We ran r2SCAN+SOC on neutral B in an interstitial position (B_{i}) in Sc6ZnIn (space group #123) (simulation box of 32 atoms) (remark: doubtful: the cell, or its vacuum, may be too small for this result) and found that its density of states within about 0.4 eV of the Fermi energy is 1.089 states/eV per atom.

When Ti substituting for Hf (site 3 of 5) in Hf5ZrC3N3 (space group P3m1) (1 in 15) is calculated with r2SCAN+SOC, the density of states within about 0.4 eV of the Fermi energy is 0.214 states/eV per atom.

We ran r2SCAN on an Au dopant on a Pd site (Au_{Pd}) in SrPd4In (space group #216) (1/16 substitution) and found that its density of states within about 0.4 eV of the Fermi energy is 0.403 states/eV per atom.

When SnPt3SSe7 (space group P3m1) is calculated with HSE06+D3(BJ), the density of states within about 0.4 eV of the Fermi energy is 0.065 states/eV per atom.

We ran PBEsol on a neutral Ar interstitial in Ca6AuAg (space group I4/mmm) (32-atom cell) (remark: doubtful: it relaxed to a cell whose proportions differ from the given one's by over 8%) and found that its density of states within about 0.4 eV of the Fermi energy is 0.880 states/eV per atom.

When a neutral Ni vacancy defect (Vac_{Ni}) (site 2 of 3) in PtNi6AgAl8 (space group #65) (simulation box of 32 atoms) is calculated with HSE06, the density of states within about 0.4 eV of the Fermi energy is 0.260 states/eV per atom.

When Sc6N5 (space group #12) is calculated with r2SCAN, the density of states within about 0.4 eV of the Fermi energy is 0.205 states/eV per atom.

We ran HSE06 on a neutral Y vacancy (8-fold site) in Y4Rh3Au (space group P4/mmm) (32-atom cell) and found that its density of states within about 0.4 eV of the Fermi energy is 0.440 states/eV per atom.

When Cd substituting for Mg in MgYAu2 (space group P63/mmc) (1 in 8) is calculated with mBEEF, the density of states within about 0.4 eV of the Fermi energy is 0.497 states/eV per atom.

When Sn substituting for Nb in Nb3Rh (space group Pm-3n) (1 in 24) is calculated with r2SCAN, the density of states within about 0.4 eV of the Fermi energy is 0.782 states/eV per atom.

When a neutral Zn vacancy defect (Vac_{Zn}) in LaZnSi (space group #194) (simulation box of 24 atoms) is calculated with r2SCAN, the density of states within about 0.4 eV of the Fermi energy is 0.599 states/eV per atom.

When a neutral Al-on-Pt antisite (8-fold site) in Y2TiPt3Al4 (space group P-4m2) (30-atom cell) is calculated with vdW-DF2, the density of states within about 0.4 eV of the Fermi energy is 0.677 states/eV per atom.

When Y6Pt13Ga4 (space group Im-3m) is calculated with r2SCAN, the density of states within about 0.4 eV of the Fermi energy is 0.349 states/eV per atom.

When monoclinic barium iridate (space group #12) is calculated with PBEsol, the density of states within about 0.4 eV of the Fermi energy is 0.487 states/eV per atom, the spin polarisation in the vicinity of the Fermi level is -9.73 % and the maximum local spin moment is 0.445 Bohr magnetons.

When a neutral Sn vacancy defect (Vac_{Sn}) in Mg5Sn2 (space group #15) (simulation box of 28 atoms) is calculated with r2SCAN+SOC, the density of states within about 0.4 eV of the Fermi energy is 0.347 states/eV per atom.

When ZrRh6Ge4 (space group #187) is calculated with r2SCAN, the density of states within about 0.4 eV of the Fermi energy is 0.446 states/eV per atom.